Simulation summary

Formula & System & Method & Remark & Distance between the copper solute and its closest nickel neighbor [angstrom] & Distance between the copper solute and its closest silicon neighbor [angstrom] & Distance between the copper solute and its closest tantalum neighbor [angstrom] & net atomic charge of the Cu solute (Bader) [e] & Cu solute Voronoi volume [Å³] \\
\hline
copper substituted on an Si site at the coincidence interface of Pnma NiSi(010) with Ta-terminated TaN(0001) in the WC structure & solute at its lowest-energy site, one per 1.42 nm², with TaN strained 3.5% and -3% to fit a 5:19 surface-cell match at 7.4° rotation & r2SCAN & an idealized interface, with no sites tried inside the TaN & 2.44 & 2.50 & 2.58 & -0.20 & 13.4 \\